Computed values

monoclinic HfO2 (P21/c), In on Hf's site next to Mg on Hf's site, in its lowest form at each charge; DD-r2SCAN (remark: the pair may not be bound; not checked against measurements); lowest principal value of the elastic dipole (positive if it expands the crystal) (charge -3, Fermi level at the valence band top) 1.1 eV; middle principal value of the elastic dipole (positive if it expands the crystal) (charge -3, Fermi level at the valence band top) 5.8 eV; highest principal value of the elastic dipole (positive if it expands the crystal) (charge -3, Fermi level at the valence band top) 17.6 eV
dissociative ionization of gaseous TiCl₄(NH₃) to TiCl₄⁺ + NH₃ + 2e⁻ by electron impact; CCSD(T)//ωB97X-D3(BJ) (remark: not checked against measurements; some of this molecule's thresholds have a large triples correction); thermochemical threshold energy at 0 K 12.05 eV
SiO₂ on Si₀.₇₅Ge₀.₂₅(001) biaxially strained to the Si lattice constant, Si atom (bonded to 1 H at 1.48 Å, 2 O at 1.63 to 1.64 Å and 1 Si at 2.36 Å; bonded to the added H; 0.1 Å into the Si0.75Ge0.25 from the interface) at interstitial H (charge 0; spin moment 1 μB; 0.9 Å into the amorphous SiO2 from the interface) in a stack; HSE06 ΔSCF (remark: atoms' shifts narrowly missed their lab check; one small model of the interface; the alloy is an ordered stand-in; the mean of any spin-split line; the frozen core made Si's shifts 12% too large in test molecules); core-level Si 2p binding-energy shift (relative to the same atom without the defect) 0.21 eV
cubic platinum dialuminide (Fm-3m, #225), chlorine atom occupying a platinum lattice site; r2SCAN (remark: not checked against measurements); formation energy relative to that of Cl's most stable site (extreme Pt-rich limit, where a native defect costs no energy) 0.12 eV
B4 zinc oxide, sodium-gallium pair (Na_Zn–Ga_Zn), charge 0, C1 symmetry, further mode above the host's phonon bands: the 2nd highest of 2 calculated, largest on an O with 1 Ga and 3 Zn as neighbours; r2SCAN (remark: the defect has a further local mode, which wasn't calculated); harmonic wavenumber 605 cm-1
RuTi (Pm-3m), F migration by the interstitial mechanism; r2SCAN (remark: not checked against measurements); migration barrier for diffusion in three dimensions (without zero-point energy) 0.64 eV; migration barrier for diffusion in three dimensions (with zero-point energy) 0.64 eV
C at the coincidence interface of Ru(0001) with β-Si₃N₄(0001), ground-state solute site, one solute per 1.58 nm² of interface, lattice-matched at 25:3 surface cells with a 30° twist, Si₃N₄ strained by 2.6% and 2.6%; r2SCAN (remark: an idealized interface, with no sites tried inside the Si3N4); Bader charge of the C solute 0.18 e; Voronoi volume of the C solute 9.2 Å³
a Si dangling bond (backed by three N) with As in place of the Si near the interface of Si3N4 on the polar faces of Al0.25Ga0.75N, 5.1 Å into the amorphous Si3N4 from interface 2, the N face, (000-1), of Al0.25Ga0.75N against Si3N4; HISS (remark: one site in one model; not checked against measurements); passivation reaction energy (negative if exothermic) exchanging atoms with grey As and Si (Fermi level at mid-gap of Al0.25Ga0.75N) 1.00 eV
methanol on clean Au(111), molecular adsorption, coverage 0.86 nm⁻²; r2SCAN+rVV10 (remark: the real surface's reconstruction is left out); deformation energy of the surface 0.01 eV; deformation energy of the adsorbate 0.00 eV; interaction energy of the deformed adsorbate and surface -0.48 eV; nonlocal dispersion term of the adsorption energy -0.21 eV; zero-point energy change on adsorption 0.03 eV; highest harmonic wavenumber of the adsorbate 3746 cm-1
Si–C scission (cluster: Si(OSiH₃)₂(OH)-CH₃, model for: low-k SiCOH, etchant: aq. HF with H₃O⁺), reactants plus 3 explicit H2O, preformed etchant complex conc. 1 M, associative mechanism; LC-ωPBE-D3(BJ)/SMD//B3LYP-D4 (remark: this method missed its lab check; the change with temperature is unreliable); log10 of the Eyring rate per bond in s⁻¹ (80 °C, 1 mol/L of preassociated etchant) -13.3
amorphous indium-zinc oxide (1:3 In:Zn), O atom (of a hydroxyl; neighbours Zn at 1.99 Å (which has 4 O), Zn at 1.99 Å (4 O), Zn at 1.99 Å (4 O); H at 1.033 Å; 1.03 Å from the defect) at interstitial H (charge +1; as a hydroxyl; nearest metals Zn at 2.4 Å, Zn at 2.4 Å, Zn at 2.5 Å, Zn at 2.5 Å and In at 3.0 Å), 1 eV broadening, energies calibrated against the measured ZnO peak; r2SCAN with half a core hole (remark: not checked against measurements; a learned potential made the glass; includes a lasting rearrangement of the glass); peak cross-section of the O K-edge absorption (1st of 2 peaks) 0.78 Mb; peak cross-section of the O K-edge absorption (2nd of 2 peaks) 1.61 Mb
monoclinic zirconia (P2₁/c, #14), magnesium-chlorine pair (Mg_Zr–Cl_O), charge -2, spin 1/2, on the O site with 3 Zr at a mean 2.09 Å, about C1 symmetry, nucleus: Zr with 7 O at 2.03 to 2.28 Å, 3.98 Å from the atom with the most spin; PBEsol on HSE06 geometries (remark: hardly checked against measurements for such a metal; much of the isotropic part may be the PAW potential's error; the isotropic part is numerically unsure by about 3 MHz; the orbital term is left out, and may be large; the isotropic part lacks core polarization); isotropic ⁹¹Zr hyperfine coupling a 5.69 MHz
Co_5/c-TaN(100) (clean surface, distorted cubic substrate), lowest total energy among the structures sampled, no cluster-surface reaction; RPBE (remark: the same calculation in r2SCAN+rVV10 missed its lab check; the intact adatom is only metastable; a soft, vacancy-free slab, unlike the real crystal); binding energy per atom against isolated adatoms (positive if bound) 0.72 eV; energy to detach one atom as an isolated adatom 1.24 eV
clean Cu(111) surface after addition of 18.2 N/nm², recoil ejection of N from the surface, outermost surface N, 4-fold coordinated to Cu, kicked straight out along the normal, lateral cell area 0.66 nm², 0 K; r2SCAN+rVV10 on r2SCAN geometries (remark: the same calculation in r2SCAN missed its lab check on differences between elements' cohesive energies); frozen-atom removal energy (to take neutral N far away with every atom frozen) 5.73 eV
product adduct in the gas-phase ligand-exchange reaction of TaH₂I₃ with AlH₃ to give TaH₃I₂ and AlH₂I, 2S+1 = 1; PW6B95-D3(BJ)//ωB97X-D3(BJ) (remark: not checked against measurements); enthalpy at 298 K relative to the separated reactants -169.5 kJ/mol
O-vacancy–2F complex near the interface of an orthorhombic Hf₀.₅Zr₀.₅O₂(100) layer on amorphous SiO₂, within orthorhombic-phase Hf₀.₅Zr₀.₅O₂ at a distance of 0.7 Å from interface 1; HSE06 (remark: one site in one model; a lower state of another sort isn't counted; not checked against measurements); binding energy (positive if bound) relative to 2 separate atoms of interstitial F 3.5 Å into the orthorhombic Hf0.5Zr0.5O2 (Fermi level at the VBM of orthorhombic Hf0.5Zr0.5O2) 3.09 eV; binding energy (positive if bound) relative to 2 separate atoms of interstitial F 3.5 Å into the orthorhombic Hf0.5Zr0.5O2 (Fermi level at mid-gap of orthorhombic Hf0.5Zr0.5O2) 3.09 eV
amorphous Ga-Zn oxide (Ga:Zn = 5:1), Ga atom (bonded to 4 O; 1.81 Å from the defect) at an O vacancy (charge +2; the missing O was bonded to 2 Ga and 1 Zn; nearest metals Ga at 1.8 Å, Zn at 2.4 Å, Ga at 2.5 Å, Ga at 3.2 Å and Ga at 3.5 Å); LAK on r2SCAN geometries (remark: such values missed their lab check; a learned potential made the glass); quadrupole coupling C_Q of ⁷¹Ga -27.7 MHz
mixed-dimer GaP(001)-(2×4) surface, otherwise clean, reaction AsH2C(CH3)3(g) + Cl* → AsHC(CH3)3* + HCl(g) (exchange with a surface group; the molecule's H atom bonds to the surface group's Cl atom, and the rest of the molecule stays on the surface) at a surface Ga atom, a neighbouring P is H-terminated, 2.36 nm² supercell; rev-vdW-DF2//r2SCAN+rVV10 (remark: not checked against measurements; the barrier may be largely the molecule's release from another site); activation barrier (from the adsorbed state) 1.01 eV; transition-state energy (relative to the separated reactants) 0.10 eV; reverse barrier (from the adsorbed products) 0.16 eV; overall barrier (largest rise from any state to a later one, desorption included) 1.24 eV
alpha-Al2O3 (R-3c), C on O's site next to interstitial H, net spin 1 μB at charge -2 and 0 μB at charge -3; HISS (remark: one charge is never the lowest (negative U); the pair isn't bound at some charges; such values missed their lab check); vertical emission energy if radiative (electron capture at charge -2) 0.77 eV; vertical photoionization energy (electron release from charge -3) 5.76 eV; vertical emission energy if radiative (hole capture at charge -3) 3.68 eV; vertical photoionization energy (hole release from charge -2) 8.68 eV
Ti₆₀Al₁₅N₂₅ as a non-crystalline solid, rapidly cooled from the liquid state; LDA on PBEsol geometries (remark: a learned potential made the glass); density of states at the Fermi level 0.74 states/(eV atom)
amorphous SiOₓ with x = 1.5 (modelled as Si44O66), one Ar atom, at one cell's bottleneck, in a ring of 6 Si and 6 O atoms, centred 1.95 Å from the nearest atom of the undisturbed glass, closest contact Ar to O 2.48 Å, at the transition state; r2SCAN+rVV10 (remark: the glass is a bond-switching model); harmonic wavenumber of the guest with the glass held still (highest mode) 300 cm-1; harmonic wavenumber of the guest with the glass held still (2nd highest mode) 220 cm-1
Pca2₁ Hf₀.₅Zr₀.₅O₂ with 12.5% Ti on the cation sites, coherent with the (111) plane of the polar phase at 0% biaxial strain, in its own most stable orientation, one SQS supercell (Hf₁₄Zr₁₄Ti₄O₆₄); r2SCAN (remark: not checked against measurements); shortest edge of the pseudocubic cell 5.001 Å; middle edge of the pseudocubic cell 5.053 Å; longest edge of the pseudocubic cell 5.272 Å
wurtzite aluminum nitride (P6₃mc, #186), nitrogen-scandium pair (Nᵢ–Sc_Al), charge 0, spin 1/2, about Cs symmetry, nucleus: Al with 4 N at 1.87 to 1.90 Å, 4.57 Å from the atom with the most spin, mean of 2 alike; r2SCAN on HSE06 geometries; quadrupole coupling eQVzz/h of ²⁷Al -2.19 MHz; net spin on the atom (in its Voronoi cell) 0.002 electrons
Ni(CH₂CHCH₂) + O → Ni(CH₂CHCH) + OH reaction with all species adsorbed on Ni(111); harmonic transition-state theory on RPBE//rev-vdW-DF2; log10 of the forward rate constant in s⁻¹ (200 °C, per site at unit coverages) -4.3; log10 of the forward rate constant in s⁻¹ (300 °C, per site at unit coverages) -1.5; log10 of the forward rate constant in s⁻¹ (400 °C, per site at unit coverages) 0.5; log10 of the backward rate constant in s⁻¹ (300 °C, per site at unit coverages) 6.1
perovskite-type CaTiO₃ in which cadmium replaces 1 of the calcium atoms in 8 formula units, stress-free, space group Pm, pseudocubic axes a ≤ b ≤ c; r2SCAN+rVV10 (remark: not checked against measurements; the perovskite cell's tilts and polarity may come from its cation order); mean bond angle at the anions that join octahedra 153.4 degrees; largest deviation of a cell angle from 90° 1.0 degrees
Ti2CN (I41/amd), B trapped at a vacancy of C, B next to 6 Ti, including the vacancy's formation, B taken from B2H6 with release of H2, removed C referred to the pure element; RPBE on rescaled r2SCAN geometries (remark: not checked against measurements); solution energy (without zero-point energy) 1.02 eV; solution energy (with zero-point energy from r2SCAN) 0.71 eV
shorted PbZr₀.₅Ti₀.₅O₃-based FeCAP (P4mm phase, (001) orientation) with Au(001) electrodes, 16 cation planes thick, ending in (Zr,Ti)O2 below and PbO above, ordered alloy, fcc Au strained to fit the film, abrupt single-domain model; PBEsol on r2SCAN+rVV10 geometries (remark: not checked against measurements); energy difference between the polarities (polarized up minus down) -0.60 J/m²
bare Ru(0001), C atom (bonded to 3 H and C; one of 6 alike) of intact adsorbed SiH2(NHtBu)2, coverage 0.63 per nm²; r2SCAN ΔSCF on r2SCAN+rVV10 geometries (remark: its lab check passed, but had no case like this; at best metastable, as a reacted form is lower); core-level C 1s binding energy (from the Fermi level, calibrated to one measured line) 284.74 eV
H-covered 2×1 surface of Ge(001) bearing a top layer of Si, reaction H* + H* → H2(g) (recombinative desorption) at neighbouring atoms of two dimers in one row (Si-H and Si-H), lateral cell area of 2.56 nm²; r2SCAN+rVV10 (remark: not checked against measurements); reaction energy (to the separated products) 2.28 eV; reaction energy (to the adsorbed products, before desorption) 2.24 eV; desorption energy of the gaseous product 0.04 eV
interstitial O near the interface of Al2SiO5 on GaN(0001), 1.3 Å into the GaN from interface 2, the N face, (000-1), of GaN against Al2SiO5, bonded to 4 Ga at charge +2, bonded to 3 Ga at charge -2, Fermi level at the VBM of GaN, against O2 molecules; r2SCAN (remark: one site in one model; includes a wider rearrangement of the stack; not checked against measurements); formation energy (charge -1) 2.69 eV; formation energy (charge -2) 4.57 eV
gas-phase ligand exchange Ir(Me-amd)(CO)2 + SiH2Cl2 → IrCl(CO)2 + SiH2ClN(C(CH3)(NCH3))(CH3), Me-amd: N,N'-dimethylacetamidinate; PW6B95-D3(BJ)//ωB97X-D3(BJ) (remark: not checked against measurements); reaction enthalpy at 298 K 74.1 kJ/mol
surface reaction H₂O₂(ads) → 2 OH(ads) on Rh(111) with PF₃ preadsorbed at a coverage of 3.0 nm⁻², lateral cell area: 1.01 nm²; rev-vdW-DF2 (remark: not checked against measurements); reaction energy (each species adsorbed separately) -2.81 eV